DFT results

Calculations on Ta<sub>3</sub>WC<sub>4</sub> in Pm-3m with HSE06 yield an E<sub>f</sub> of -0.5 eV per atom. Calculations on C<sub>4</sub>H<sub>12</sub>Br<sub>4</sub>FeP in F-43m (under biaxial strain of +2% in the (001) plane, other dimensions fixed) with r²SCAN+rVV10 yield a net magnetic moment μ of 0.2 μB per atom. Calculations on In<sub>5</sub>GaSb<sub>6</sub> in P3m1 (at a pressure of 6 GPa) with r²SCAN yield a volume per atom of 31 Å³/atom. With HISS, we obtain for SnMo2Se4Te2 in Cm a DOS within ~0.2 eV of E<sub>F</sub> of 0.217 states/eV per atom. With r²SCAN+rVV10, we obtain for TiMnIrNi in P4<sub>2</sub>/mmc a DOS within ~0.2 eV of E<sub>F</sub> of 0.482 states/eV per atom, a spin polarisation near the Fermi level of -77.40 % and a highest spin moment of any atom of 3.689 μ_B. With HSEsol, we obtain for Ga<sub>2</sub>AlNP<sub>2</sub> in P3m1 a computed bandgap energy of 0.0 eV. Calculations on Sr<sub>2</sub>Rh<sub>2</sub>Ru in Immm with PBEsol+DMFT yield a computed bandgap energy of 0.0 eV. With HSE06, we obtain for In4Al3As4Sb3 in R3m a computed direct band gap of 0.207 eV.